## Sb₄SSe₅ (space group C2/m)
PET-MAD-S 1.6 (machine-learned potential) results
V/N: 28.8 Å3/atom

## MgHgSe2 (space group P-4m2), +3.6% biaxial strain in the (001) plane
DFT-PBEsol results
V/N: 27.8 Å3/atom

## VCo₂ (space group Immm)
DFT-PBEsol results
electronic density of states near the Fermi level (within about 0.2 eV): 1.405 states/eV per atom
mean Fermi speed: 2.420 10⁵ m/s
spin polarization near the Fermi level: -36.42 %
Voigt–Reuss–Hill shear modulus: 94.78 GPa
isotropic Young's modulus in the Voigt–Reuss–Hill (VRH) scheme: 251.3 GPa
largest local magnetic moment (spin contribution): 0.808 Bohr magnetons

## FeRh₂In (space group P4/mmm), ε = -4.5% along [100], all other strain components zero
DFT-r2SCAN results
remark: without LO-TO splitting
highest Γ-point phonon frequency: 261 cm-1